DFT results

## trigonal SSb<sub>2</sub>Sc<sub>3</sub> (space group P-3m1, trigonal), (11-20) surface plane, 3.9-Å-thick slab
hybrid DFT (HSE06) results
work function: 3.69 eV

## Ba3GeO (space group Pnma), (001) surface, 14.9 Å film
DFT (PBEsol) results
electron affinity: 1.54 eV

## monoclinic LuO<sub>4</sub>W (space group C2/c, monoclinic)
DFT (r2SCAN) results
density of states within about 0.4 eV of the Fermi level: 0.443 states/eV per atom

## TiAu9 (space group C2/m)
MACE-MPA-0 (machine-learned potential) results
volume: 17.8 Å³ per atom

## rhombohedral AgAl<sub>4</sub>Ge<sub>2</sub>Y (space group R-3m, rhombohedral)
DFT-LDA results
density of states within about 0.2 eV of the Fermi level: 0.203 states/eV per atom

## VPd2Cu, (110) film, about 8 Å thick
DFT (PBEsol) results
density of states within about 0.2 eV of the Fermi level: 0.915 states/eV per atom

## In2Al3P4Sb (space group Cm)
DFT (PBEsol) results
mean electron effective mass: 0.33 electron masses

## hexagonal Co<sub>4</sub>Rh (space group P-6m2, hexagonal), Ru incorporated on the Rh sublattice (Ru<sub>Rh</sub>), x_Ru = 25%
hybrid DFT (HSE06) results
remark: doubtful: the cell isn't fully relaxed
density of states within about 0.4 eV of the Fermi level: 0.347 states/eV per atom
spin polarisation near the Fermi level: -25.10 %
net spin moment of the cell: 36.11 μB
largest spin moment on one atom: 2.300 μB

## monoclinic barium tellurate (space group P2<sub>1</sub>/c, monoclinic), (0 0 1) surface plane, 13.5-Å-thick slab
sX-LDA results
computed band gap: 4.10 eV

## Au<sub>6</sub>Ca<sub>2</sub>Sb, (10-10) film, roughly 11 angstroms thick, using the ordered phase's crystallographic axes, outermost gold atoms replaced by copper
DFT (PBEsol) results
density of states within about 0.2 eV of the Fermi level: 0.377 states/eV per atom

## Sr4CaO5 (space group I4/m), (001) surface, 7.6 Å film
N12-SX results
remark: doubtful: it includes the strain energy of another functional's geometry
surface energy: 0.57 J/m²

## monoclinic Pt<sub>5</sub>Sn (space group C2/m, monoclinic), neutral B interstitial (B<sub>i</sub>), supercell of 36 atoms
hybrid DFT (HSE06) results
density of states within about 0.4 eV of the Fermi level: 0.497 states/eV per atom

## tetragonal CoPt<sub>2</sub>Zr (space group I4/mmm, tetragonal), (1 0 0) surface plane, 5.8-Å-thick slab
DFT (r2SCAN) results
density of states within about 0.2 eV of the Fermi level: 0.881 states/eV per atom
spin polarisation near the Fermi level: -10.18 %
largest spin moment on one atom: 2.110 μB

## hexagonal AgPbSm (space group P6<sub>3</sub>mc, hexagonal), (10-10) surface plane, 4.2-Å-thick slab
DFT (PBEsol) results
spin polarisation near the Fermi level: 73.51 %
largest spin moment on one atom: 5.814 μB

## CsBH4 (space group F-43m), (110) surface, 12.8 Å film
rev-vdW-DF2 results
surface energy: 0.24 J/m²

## rhombohedral niobium(IV) sulfide (space group R-3m, rhombohedral), sheet, 4-layer
DFT-LDA results
density of states within about 0.2 eV of the Fermi level: 0.630 states/eV per atom